First-principles data

Nb$_{10}$Si$_6$C [No. 162], neutral vacancy on the Nb sublattice (site 2 of 3), 34 atoms per supercell, pure elements as reference
functional: r²SCAN+D3(BJ)
ΔE$_f$: 2.06 eV

Ga$_2$TeS, neutral Ga-on-S antisite in a sheet, 48 atoms per supercell, pure elements as reference
functional: DFT (LDA)
remark: doubtful: it includes the strain energy of another functional's geometry
ΔE$_f$: 2.46 eV

PdPt$_6$Ru [No. 123], neutral vacancy on the Pt sublattice (next to 2 Pd, 8 Pt and 2 Ru), 32 atoms per supercell, pure elements as reference
functional: DFT-HSE06
remark: doubtful: it includes the strain energy of another functional's geometry
ΔE$_f$: 1.24 eV

Ir2HgO6 [P-31m], neutral O interstitial, 27-atom cell, from the pure elements
functional: MACE-MPA-0 (machine-learned potential)
ΔE$_f$: 0.84 eV

RhIr [No. 166], neutral vacancy on the Rh sublattice, supercell size: 32 atoms, chemical potential limit: Rh-rich
functional: DFT-HSE06
remark: doubtful: it includes the strain energy of another functional's geometry
ΔE$_f$: 2.00 eV

Ir$_2$Sr$_2$O$_7$ [No. 227], neutral vacancy on the Ir sublattice, 44 atoms per supercell, pure elements as reference
functional: SOGGA11
remark: doubtful: it includes the strain energy of another functional's geometry
ΔE$_f$: 3.73 eV

V$_3$NbTa$_4$C$_8$ [No. 25], neutral vacancy on the C sublattice (site 3 of 6), 32 atoms per supercell, pure elements as reference
functional: DFT-r2SCAN
ΔE$_f$: 0.32 eV

W2Ru3Ir3 [Pm], neutral Ir vacancy (site 2 of 3), 32-atom cell, from the pure elements
functional: DFT-r2SCAN
ΔE$_f$: 3.66 eV

La$_4$CaSe$_5$ [No. 87], neutral Ca-on-La antisite, 30 atoms per supercell, pure elements as reference
functional: DFT-PBEsol
ΔE$_f$: 0.10 eV

TaCo$_2$LaBa$_2$O$_8$ [No. 123], neutral vacancy on the O sublattice (next to 2 Co), 28 atoms per supercell, pure elements as reference
functional: vdW-DF2
remark: doubtful: it includes the strain energy of another functional's geometry
ΔE$_f$: 4.30 eV

Mg4Pt2Ag [R-3m], neutral Ag vacancy, 28-atom cell, from the pure elements
functional: PET-MAD-S 1.6 (machine-learned potential)
ΔE$_f$: 0.55 eV

Ir$_9$CrNb$_2$ [No. 123], neutral vacancy on the Ir sublattice (site 3 of 4), 48 atoms per supercell, pure elements as reference
functional: DFT-PBEsol
ΔE$_f$: 3.02 eV

Bi$_2$Sb$_4$SeTe$_8$ [No. 156], neutral Sb-on-Te antisite (site 3 of 8), 45 atoms per supercell, pure elements as reference
functional: rVV10
ΔE$_f$: 0.95 eV

LuSi$_2$NbO$_8$ [No. 82], neutral vacancy on the Nb sublattice, 48 atoms per supercell, pure elements as reference
functional: DFT-PBEsol
ΔE$_f$: 16.72 eV

Pd$_8$Pt$_4$Ba [No. 12], neutral vacancy on the Pd sublattice (10-fold site), 26 atoms per supercell, pure elements as reference
functional: DFT-PBEsol
ΔE$_f$: 1.18 eV

Pb$_6$MgS$_7$ [No. 2], neutral interstitial Li, 28 atoms per supercell, pure elements as reference
functional: DFT-PBEsol
ΔE$_f$: -0.22 eV

V2O5 [Fdd2], neutral O vacancy (site 3 of 3), 28-atom cell, O-rich
functional: DFT-r2SCAN
ΔE$_f$: 2.27 eV

MgSc3N [P1], neutral Sc vacancy (site 3 of 6), 30-atom cell, from the pure elements
functional: DFT-r2SCAN
ΔE$_f$: 1.67 eV

AlPd$_{12}$Sc$_3$ [No. 123], neutral interstitial B, 32 atoms per supercell, pure elements as reference
functional: DFT-PBEsol
ΔE$_f$: -1.37 eV

AgCuTl2Cl6 [I4/mmm], neutral Cl vacancy (site 2 of 2), 30-atom cell, from the pure elements
functional: r²SCAN+SOC
remark: doubtful: it includes the strain energy of another functional's geometry
ΔE$_f$: 1.16 eV

Ti$_3$GeN [No. 63], neutral vacancy on the N sublattice, 30 atoms per supercell, pure elements as reference
functional: DFT-PBEsol
ΔE$_f$: 4.69 eV

Co$_2$CaSiP [No. 107], neutral Co-on-Si antisite, 25 atoms per supercell, pure elements as reference
functional: DFT-r2SCAN
ΔE$_f$: 2.45 eV

AlGa$_5$N$_5$As [No. 8], neutral vacancy on the N sublattice (site 2 of 5), 36 atoms per supercell, pure elements as reference
functional: DFT-PBEsol
ΔE$_f$: 3.06 eV

LaSrNaBr$_6$ [No. 143], neutral interstitial H, 27 atoms per supercell, pure elements as reference
functional: DFT-PBEsol
ΔE$_f$: 2.10 eV

Mg2In3GaO8 [R-3m], neutral Ga-on-In antisite, 56-atom cell, from the pure elements
functional: DFT (LDA)
remark: doubtful: it includes the strain energy of another functional's geometry
ΔE$_f$: -0.87 eV

CoMgK$_2$H$_6$ [No. 147], neutral K self-interstitial, 30 atoms per supercell, pure elements as reference
functional: DFT-r2SCAN
remark: doubtful: the cells may be in different spin or electronic states, so their differences needn't come from the stated change
ΔE$_f$: 1.31 eV

Ga$_5$In$_3$Sb$_8$ [No. 25], neutral vacancy on the Sb sublattice (site 1 of 6), 32 atoms per supercell, pure elements as reference
functional: SCAN
remark: doubtful: it includes the strain energy of another functional's geometry
ΔE$_f$: 2.88 eV

GaCo$_2$Sc$_3$ [No. 123], neutral vacancy on the Sc sublattice (13-fold site), 24 atoms per supercell, pure elements as reference
functional: DFT-r2SCAN
remark: doubtful
ΔE$_f$: 3.25 eV

GaInNi$_6$ [No. 123], neutral In-on-Ni antisite (next to 4 In and 8 Ni), 32 atoms per supercell, pure elements as reference
functional: PET-OMat-S (machine-learned potential)
ΔE$_f$: 0.70 eV

ZrMg$_2$O$_4$ [No. 227], neutral vacancy on the Mg sublattice, 28 atoms per supercell, pure elements as reference
functional: DFT-r2SCAN
ΔE$_f$: 9.83 eV

Ga$_6$Ag$_5$Mg [No. 12], neutral Mg-on-Ag antisite (next to 6 Ag and 6 Ga), 36 atoms per supercell, pure elements as reference
functional: DFT-PBEsol
ΔE$_f$: -0.32 eV

Al$_4$In$_2$P$_5$Sb [No. 156], neutral In self-interstitial, 36 atoms per supercell, pure elements as reference
functional: DFT-HSE06
remark: doubtful: it includes the strain energy of another functional's geometry
ΔE$_f$: 3.90 eV